Simulation summary

* Rb3K3Hg3Te2Se (Imm2, #44), at 1 GPa: r2SCAN cell parameter a 5.776 Å, b 17.38 Å, length of lattice vector c 8.234 Å, mass per unit volume 5.264 g/cm3, ⟨dNN⟩ 3.465 Å, minimum first-shell coordination distance d_min of Rb 3.400 Å